Calculations on an N atom (in C4H11NSi; bonded to 2 C and Si; accepting an H bond from O) of the adsorbed product of the step O-SiH2(NEt2)* + H → O-SiH(NEt2)* + H2 (earlier: SiH2(NEt2)2 binds at O-H and loses NEt2 as HNEt2) on α-cristobalite SiO2(101) with 4.9 single silanols per nm² (coverage 0.61 per nm²) with r2SCAN ΔSCF on r2SCAN+rVV10 geometries (remark: its lab check passed, but had no case like this; the product may have lower forms) yield a core-level N 1s binding energy (from the vacuum level of the adsorbate-free surface, calibrated to one measured line) of 404.34 eV.
With HSE06 ΔSCF on r2SCAN+rVV10 geometries, we obtain for a surface N atom (bonded to 3 H and Si; donating an H bond to Cl, donating 2 H bonds to N; level with the adsorbate-free surface's top heavy atom) beside reacted HCl (split into Cl (with no bond to the surface) and H (on N)) on β-Si3N4(10-10) with 4.5 NH2 and 4.5 NH per nm² (coverage 0.76 per nm²) (remark: its lab check passed, but had no case like this; other products may be lower) a core-level N 1s binding energy (from the vacuum level of the adsorbate-free surface, calibrated to one measured line) of 404.25 eV and a core-level N 1s binding-energy shift (relative to the substrate's own line) of 2.85 eV.
With RPBE ΔSCF on r2SCAN+rVV10 geometries, we obtain for an N atom (bonded to 2 C and Hf; one of 2 alike) of intact adsorbed Hf(NMe2)4 on pristine iridium (111) substrate (surface coverage 0.98 nm⁻²) (remark: its lab check passed, but had no case like this) a core-level N 1s binding energy (from the Fermi level, calibrated to one measured line) of 397.44 eV.
Calculations on a surface N atom (bonded to 3 Al, and to Al of the adsorbate; level with the adsorbate-free surface's top heavy atom; one of 2 alike) beside reacted AlMe3 (split into C2H6Al (on Al and N) and CH3 (on Al)) on bare AlN (10-10) substrate (surface coverage 1.08 nm⁻²) with HSE06 ΔSCF on r2SCAN+rVV10 geometries (remark: its lab check passed, but had no case like this; other products may be lower) yield a core-level N 1s binding energy (from the vacuum level of the adsorbate-free surface, calibrated to one measured line) of 401.01 eV and a core-level N 1s binding-energy shift (relative to the substrate's own line) of -0.11 eV.
Calculations on an N atom (bonded to 2 C and Si) of intact adsorbed SiH3(NiPr2) on p(2×1)-O/Mo(110) (0.5 ML, threefold hollow) (surface coverage 0.89 nm⁻²) with RPBE ΔSCF on r2SCAN+rVV10 geometries (remark: its lab check passed, but had no case like this; at best metastable, as a reacted form is lower; the hole is probably overscreened in this small cell) yield a core-level N 1s binding energy (from the Fermi level, calibrated to one measured line) of 398.33 eV.
Calculations on an N atom (bonded to 2 H and C, and to Hf of the surface) of intact adsorbed BuNH2 on amorphous HfO2 with 6.7 OH per nm² (coverage 0.84 per nm²) with HSE06 ΔSCF on r2SCAN+rVV10 geometries (remark: its lab check passed, but had no case like this; one small patch, and a learned potential made the glass) yield a core-level N 1s binding energy (from the vacuum level of the adsorbate-free surface, calibrated to one measured line) of 404.57 eV.
Calculations on an N atom (in C10H24MoN3; bonded to 2 C and Mo) of the adsorbed product of the step Si-H* + Mo(NtBu)2(NMe2)2 → Si-Mo(NtBu)2(NMe2)* + HNMe2 on Si(100)-(2×1) with the dangling bond of every dimer atom saturated by one H (surface coverage 0.85 nm⁻²) with PBEsol ΔSCF on r2SCAN+rVV10 geometries (remark: its lab check passed, but had no case like this; the product may have lower forms) yield a core-level N 1s binding energy (from the vacuum level of the adsorbate-free surface, calibrated to one measured line) of 403.37 eV.
With r2SCAN ΔSCF on r2SCAN+rVV10 geometries, we obtain for an N atom (bonded to 2 H and C, and to Ru of the surface) of intact adsorbed BuNH2 on pristine ruthenium (0001) substrate (surface coverage 0.99 nm⁻²) (remark: its lab check passed, but had no case like this) a core-level N 1s binding energy (from the Fermi level, calibrated to one measured line) of 399.73 eV.